HSE06 gives the Li-Si pair (Li_Ga–Si_Ga) in wurtzite GaN (space group P6₃mc) (charge +1, spin 1, about C1 symmetry) a net spin on all the Ga atoms of -0.04 electrons, a net spin on all the Li atoms of 0.06 electrons, a net spin on all the N atoms of 1.98 electrons and a net spin on all the Si atoms of 0.00 electrons.
ωB97M-V/SMD//B3LYP-D4 predicts that the second transition state in the aqueous oxidation of the Ge-Si bond of GeH3-SiH3 (a cluster model of SiGe) by H2O2 with HF (3 further explicit waters, etchant at 1 mol/L, its parts already together, multistep oxidation; at this point: Ge-O forms, Ge-Si breaks, O-O breaks and 2 H transfers) has a Ge-Si Wiberg bond order (bond to the leaving group) of 0.74, an intrinsic atomic orbital charge on the central Ge of 0.16 e, an intrinsic atomic orbital charge on the leaving Si of 0.66 e and a Ge-O Wiberg bond order (forming bond) of 0.15.
transition-state theory on rev-vdW-DF2//r2SCAN+rVV10 gives the etch step (*N)2(*NH)Si(NH2) + HF(g) + HF(g) → (*N)(*NH)SiF(NH2) + *NH + HF(g) (HF breaking the Si-N back bond (to *N), with a second HF as the proton's relay) on non-crystalline Si₃N₄ with surface concentrations [NH₂] = 4.3 nm⁻² and [NH] = 4.3 nm⁻² (at the Si that starts bonded to N at 1.71, N at 1.71, N at 1.81 and N at 1.85 Å, whose 1.81 Å bond breaks, 1.16 nm² cell) (remark: r2SCAN+rVV10 missed its lab check on barriers; a higher saddle may lie on the way; a proton is already shared or passed in the adsorbed state; its edge-sharing tetrahedra may be unusually reactive; one patch of a glass that a learned potential made; one site of one small amorphous model; the surface is metastable, as it has a lower form) a log10 of the rate constant of crossing the barrier in s⁻¹ (from the adsorbed state, 25 °C) of -16.5, a log10 of the rate constant of crossing the barrier in s⁻¹ (from the adsorbed state, 250 °C) of -4.0 and a log10 of the rate constant of crossing the barrier in s⁻¹ (from the adsorbed state, 600 °C) of 2.6.
ωB97M-V without VV10//ωB97X-D3(BJ) gives gaseous Pt(CO)3(SMe2) (name: tricarbonyl(dimethyl sulfide)platinum) (remark: not checked against measurements) a mean static electronic polarizability of 19.6 Å³.
TASK on r2SCAN geometries predicts that 4H-SiC:O (P63mc, [O] = 1.3×10²¹ cm⁻³, 2.78% of Si sites) (periodic array of neutral dopants, site beside 4 C (hexagonal), at the undoped r2SCAN lattice, site symmetry m, no spin-orbit coupling) (remark: not checked against measurements; another form is close in energy, and other methods may prefer it; other states lie between the host-like edges) has a calculated gap between the doped cell's filled and empty bands (at the sampled k-points) of 0.432 eV.
optB88-vdW//rev-vdW-DF2 predicts that the reaction Ni(CO)4* → Ni(CO)3* + CO* on Ni/Si-terminated NiSi(111) precovered with 2.6 N(CH3)2 per nm² (1.16 nm² cell) (remark: the same calculation in rev-vdW-DF2 missed its lab check on clean surfaces' barriers; the layer rearranges into a higher form than its reference, and a lower one may exist; any barrier to entering the layer is left out) has an energy of the transition state relative to the gas-phase reactant of -0.07 eV.
r2SCAN-D4/SMD//B3LYP-D4 predicts that the splitting of the Si–H bond of the silicon-mimicking cluster Si(SiH₃)F₂-H by a water molecule with H₃PO₄ assisting in aqueous media (3 further explicit waters, etchant at 1 mol/L, associative path) (remark: this method missed its lab check) has a Gibbs energy of the reactant complex relative to the separated reactants (25 °C) of 14.2 kJ/mol, a Gibbs energy of the first transition state relative to the separated reactants (Si-O forms and H transfer, 25 °C) of 44.0 kJ/mol, a Gibbs energy of the intermediate relative to the separated reactants (adduct, 25 °C) of 26.9 kJ/mol, a Gibbs energy of the second transition state relative to the separated reactants (Si-H breaks and H transfer, 25 °C) of 45.4 kJ/mol and a Gibbs energy of the product complex relative to the separated reactants (25 °C) of -82.3 kJ/mol.
transition-state theory on rev-vdW-DF2 gives single Co adatom, θ-TaN(0001) with full NH coverage in place of the next N (remark: the same calculation in r2SCAN+rVV10 missed its lab check on barriers; an idealized termination) a rate per path of hopping in the easiest direction (25 °C) of 1.3e-05 s⁻¹, a rate per path of hopping in the easiest direction (100 °C) of 0.049 s⁻¹, a rate per path of hopping in the easiest direction (250 °C) of 620 s⁻¹ and a rate per path of hopping in the easiest direction (400 °C) of 120000 s⁻¹.